Computed values

Ti2Ir2Co2ZnAl (No. 115), neutral Ir_Ti defect (site 2 of 2), 32 atoms per supercell, pure elements as reference | r2SCAN+rVV10 | defect formation enthalpy ΔH_f 2.61 eV
WTi2O6 (No. 162) | DFT (PBEsol) | theoretical band gap 0.00 eV
SrCa2N2 (P-3m1), (11-20) surface, 7.9 Å film | DFT (PBEsol) | IP 2.70 eV
TiCo2Al2 (I4mm) | DFT (PBEsol) | DOS near E_F (about ±0.2 eV) 0.719 states/eV per atom | G_H 83.80 GPa | Hill-averaged Young's modulus 215.2 GPa | stiffness matrix element C11 288.4 GPa | stiffness matrix element C12 90.63 GPa | stiffness matrix element C13 138.1 GPa
Ba2Mg4In3Ga (P-4m2), neutral Mg vacancy (site 2 of 3), 30-atom cell, from the pure elements | DFT (PBEsol) | defect formation enthalpy ΔH_f 1.19 eV
RbAuBr4(001) (No. 14), 17.5 Å thick | sX-LDA | IP 7.53 eV
YSc3In4N8 (No. 160) | PET-OMAD-S (machine-learned potential) | G_H 113.3 GPa | Hill-averaged Young's modulus 281.2 GPa | stiffness matrix element C11 347.9 GPa | stiffness matrix element C12 106.2 GPa | stiffness matrix element C13 94.02 GPa | stiffness matrix element C33 348.3 GPa
NbRuCo (No. 194) | DFT (PBEsol) | incompressibility 270 GPa
Sr3ScIn12 (P4/mmm), Pb substituting for In (site 3 of 5), 1 in 24 | hybrid DFT (HSE06) | DOS near E_F (about ±0.4 eV) 0.428 states/eV per atom
K4InBr5 (No. 87) | PET-OMAD-S (machine-learned potential) | G_H 7.40 GPa | Hill-averaged Young's modulus 19.20 GPa | stiffness matrix element C11 32.68 GPa | stiffness matrix element C12 9.36 GPa | stiffness matrix element C13 5.19 GPa | stiffness matrix element C33 37.65 GPa
Sr2LuBiO6 (No. 148), W_Bi defect, sublattice concentration 1/4 | hybrid DFT (HSE06) (remark: doubtful: it includes the strain energy of another functional's geometry) | substitutional energy -4.45 eV
MnFeCo2As2 (No. 26) | PBEsol+SOC | DOS near E_F (about ±0.4 eV) 0.777 states/eV per atom | max. atomic spin moment m_s 3.157 Bohr magnetons | largest orbital moment magnitude on any atom 0.061 Bohr magnetons
HfTi5Ga6 (Immm), (001) surface, 6.0 Å film | DFT (r2SCAN) | WF 4.06 eV
Ta7Mo (No. 47), vanadium substitutional on Ta (site 4 of 5), sublattice concentration 1/28 | hybrid DFT (HSE06) | substitutional energy 0.32 eV
CaCu2Si(10-10) (No. 166), 7.1 Å thick | r2SCAN+rVV10 | WF 3.90 eV
ScTeCl (No. 59) | rev-vdW-DF2 | volume 28.4 Å³/atom
Ba2VO4(001) (No. 139), 19.9 Å thick | DFT (LDA) (remark: doubtful) | WF 0.95 eV
Pd6Al5(001) (No. 71), 6.4 Å thick | DFT (r2SCAN) (remark: doubtful) | DOS near E_F (about ±0.2 eV) 0.389 states/eV per atom
CaV2Ga4 (I4/mmm), (101) surface, 4.0 Å film | HISS | DOS near E_F (about ±0.2 eV) 0.603 states/eV per atom
Ti10Si7 (No. 162), Al_Si defect (12-fold site), sublattice concentration 1/14 | DFT (LDA) | DOS near E_F (about ±0.4 eV) 0.780 states/eV per atom
PdCu2Ag6 (No. 71) | DFT (r2SCAN) | Ag–neighbour distance averaged over the 12 closest atoms 2.819 angstrom
CaZnIn(10-10) (No. 189), 6.3 Å thick | DFT (PBEsol) | γ_surf 0.91 J/m²
WPt4(110) (No. 87), 8.8 Å thick | DFT (r2SCAN) | γ_surf 2.34 J/m²
Pb4AsI5 (No. 2), neutral Vac_Pb defect (next to 1 As and 5 I), 30-atom host supercell | MS-PBEl (remark: doubtful: the moment doesn't fit the electron count, so bands are partly filled on this k-mesh) | net magnetic moment of the simulation cell (spin only) 0.501 Bohr magnetons | max. atomic spin moment m_s 0.120 Bohr magnetons